The neutral V_Sb defect (next to 3 Al and 1 Ga) in hexagonal Ga₂AlSb₃ (P6₃mc) (36-atom supercell, referenced to the pure elements) was studied in PET-OMat-S (machine-learned potential), where its formation energy equals 3.0 eV. Within DFT-PBEsol, a neutral Pd-on-Y antisite in Y2Pd6B (Fm-3m) (36-atom cell, from the pure elements) is found to have a formation energy of 2.2 eV. The neutral V_S defect (site 4 of 4) in monoclinic ordered Cd₀.₅Hg₀.₅S₀.₅Se₀.₅ (Cm) (32-atom supercell, referenced to the pure elements) was studied in PBEsol+D3 (remark: doubtful: it includes the strain energy of another functional's geometry), where its formation energy equals 3.4 eV. Within rVV10, a neutral Se vacancy (site 6 of 8) in Hf4ZrS2Se8 (P3m1) (45-atom cell, from the pure elements) is found to have a formation energy of 3.5 eV. Within DFT (LDA), the neutral Znᵢ defect in monoclinic ordered Mg₀.₇₅Zn₀.₂₅O (C2/m) (32-atom supercell, referenced to the pure elements) (remark: doubtful: it includes the strain energy of another functional's geometry) is found to have a formation energy of 4.9 eV. Within MS-B86bl, a neutral Sc vacancy in ScBi3S6 (P21/m) (40-atom cell, from the pure elements) (remark: doubtful: it includes the strain energy of another functional's geometry) is found to have a formation energy of 7.2 eV. Within MS1, the neutral V_O defect (site 2 of 8) in monoclinic ordered Zr₀.₅Ti₀.₅GeO₄ (Cm) (36-atom supercell, referenced to the pure elements) (remark: doubtful: it includes the strain energy of another functional's geometry) is found to have a formation energy of 3.1 eV. Within r²SCAN+SOC, the neutral V_Mo defect (site 7 of 8) in triclinic Ta₃WMo₈ (P1) (24-atom supercell, referenced to the pure elements) (remark: doubtful: it includes the strain energy of another functional's geometry) is found to have a formation energy of 4.0 eV. Within PET-OMat-S (machine-learned potential), the neutral V_Al defect (next to 8 Al and 4 Ga) in monoclinic Ga₅Al₇ (C2/m) (36-site supercell, μ_Al at the Al-rich limit) is found to have a formation energy of 0.1 eV. Within DFT-HSE06, a neutral La vacancy (14-fold site) in La3YGa4 (P4/mmm) (32-atom cell, from the pure elements) (remark: doubtful: it includes the strain energy of another functional's geometry) is found to have a formation energy of 2.6 eV. Within SOGGA, the neutral V_C defect (site 3 of 8) in rhombohedral TaSiC₂ (R3m) (48-atom supercell, referenced to the pure elements) (remark: doubtful: it includes the strain energy of another functional's geometry) is found to have a formation energy of 2.1 eV. The neutral Al_Mg defect in tetragonal MgInAl (I4mm) (27-atom supercell, referenced to the pure elements) was studied in DFT-r2SCAN (remark: doubtful), where its formation energy equals 0.4 eV. Within r²SCAN+rVV10, the neutral Csᵢ defect in monoclinic CsCaMnCl₆ (C2) (27-atom supercell, referenced to the pure elements) (remark: doubtful: it includes the strain energy of another functional's geometry) is found to have a formation energy of -3.6 eV. Within SevenNet-l3i5 (machine-learned potential), neutral antisite vanadium on the Nb sublattice (site 1 of 2) in triclinic TiNb₂V₃N₆ (P1) (36-atom supercell, referenced to the pure elements) is found to have a formation energy of 0.1 eV. Within DFT-r2SCAN, a neutral Mg vacancy (site 2 of 2) in Mg2PbMnO6 (R3) (40-atom cell, from the pure elements) is found to have a formation energy of 8.7 eV. Within DFT-HSE06, the neutral Sn_Cd defect in monoclinic PbCdSn₂Se₄ (P2/m) (32-atom supercell, referenced to the pure elements) (remark: doubtful: it includes the strain energy of another functional's geometry) is found to have a formation energy of 0.3 eV. The neutral Ga_Mg defect in hexagonal MgV₄GaC₂ (P6̄m2) (32-atom supercell, referenced to the pure elements) was studied in BEEF-vdW (remark: doubtful: it includes the strain energy of another functional's geometry), where its formation energy equals -1.2 eV. Within DFT-r2SCAN, the neutral V_Zr defect in orthorhombic Hf₂Zr₂Al₃ (Cmmm) (28-atom supercell, referenced to the pure elements) is found to have a formation energy of 4.1 eV. The neutral V_Ir defect (site 1 of 2) in triclinic BaLa₈Ir₄ (P1̄) (26-atom supercell, referenced to the pure elements) was studied in DFT-HSE06 (remark: doubtful: it includes the strain energy of another functional's geometry), where its formation energy equals 2.3 eV. Within PET-OMat-S+D3(BJ) (machine-learned potential), the neutral V_S defect (3-fold site) in trigonal Bi₂Sb₄S₂Te₇ (P3m1) (45-atom supercell, referenced to the pure elements) is found to have a formation energy of 1.3 eV. A neutral Mo vacancy in Mo2CoNi (I4/mmm) (32-atom cell, from the pure elements) was studied in MACE-MPA-0 (machine-learned potential), where its formation energy equals 1.7 eV. A neutral Hf-on-Zn antisite in HfWZn4 (F-43m) (24-atom cell, from the pure elements) was studied in DFT-PBEsol, where its formation energy equals 1.2 eV. Within MS-PBEl, the neutral V_Ir defect in hexagonal Mg₃Ir₂RhSn₃ (P6̄2m) (27-atom supercell, referenced to the pure elements) (remark: doubtful: it includes the strain energy of another functional's geometry) is found to have a formation energy of 1.2 eV. The neutral Ni_Co defect (next to 8 Co, 2 Cu and 2 Ni) in rhombohedral Co₄NiCu (R3) (24-atom supercell, referenced to the pure elements) was studied in DFT-PBEsol, where its formation energy equals -0.1 eV. Within DFT-HSE06, the neutral Snᵢ defect in monoclinic Mg₃Ga₂SnO₈ (Cm) (28-atom supercell, referenced to the pure elements) is found to have a formation energy of 7.8 eV. Within DFT-r2SCAN, the neutral Mg_Pt defect in tetragonal SrMgPt₂Sn (I4̄m2) (25-atom supercell, referenced to the pure elements) is found to have a formation energy of 1.9 eV. Within SOGGA, the neutral Liᵢ defect in rhombohedral MgBiO₃ (R3̄) (70-atom supercell, referenced to the pure elements) (remark: doubtful: it includes the strain energy of another functional's geometry) is found to have a formation energy of -1.8 eV. The neutral Snᵢ defect in tetragonal TiTaSn₄ (I4/mcm) (24-atom supercell, referenced to the pure elements) was studied in r²SCAN+SOC, where its formation energy equals 2.1 eV. The neutral Ta_Hf defect (site 3 of 4) in triclinic Hf₄TaSSe₉ (P1) (30-atom supercell, referenced to the pure elements) was studied in mBEEF (remark: doubtful: it includes the strain energy of another functional's geometry), where its formation energy equals 2.0 eV. Within optB88-vdW, the neutral Sc_Cu defect in cubic ScCu₄Al (F4̄3m) (24-atom supercell, referenced to the pure elements) (remark: doubtful: it includes the strain energy of another functional's geometry) is found to have a formation energy of 1.5 eV. Within DFT-PBEsol, the neutral V_Si defect (next to 3 Ge, 2 Si and 5 W) in monoclinic ordered W₀.₇₅Mo₀.₂₅Ge₀.₅Si₁.₅ (C2/m) (36-atom supercell, referenced to the pure elements) is found to have a formation energy of 2.4 eV. The neutral Al_Ca defect in tetragonal Ca₂MgAg₃Al₄ (P4̄m2) (30-atom supercell, referenced to the pure elements) was studied in DFT-PBEsol (remark: doubtful: a reported test of magnetic order or of stability may not show what is said of it), where its formation energy equals 1.2 eV.